Computed values

| Crystal | System | Theory | Shortest distance from the molecule's Cl to the surface's Mo [angstrom] | Shortest Mo–C distance between the molecule and an inhibitor (Mo in the molecule, C in the inhibitor) [angstrom] | Height of the precursor Mo atom above the topmost heavy atom of the undisturbed layer [angstrom] | Adsorbate net charge from Bader analysis [e] |
|---|---|---|---|---|---|---|
| bare Mo(110) surface | MoCl5 adsorbed on a full inhibitor layer of 1,3-dimethylimidazol-2-ylidene (bound by IMe → C5H7N2* + ½ H2; 2.6 per nm²), supercell area of 1.54 nm² | r²SCAN+rVV10 | 2.51 | 2.18 | -0.3 | -1.60 |